Computed values

## Sc2Ti2CBi2 (#139), (001) facet, 22.3 Å film
mBEEF results
remark: doubtful: it includes the strain energy of another functional's geometry
E_surf: 0.53 J/m2

## PdAu2Sn2Sb2 (#12), (110) facet, 3.9 Å film
r²SCAN results
mean nearest-neighbour (NN) spacing: 2.687 angstrom
slab thickness between the outermost nuclei: 2.840 angstrom
minimum atomic pair distance r_min: 2.675 angstrom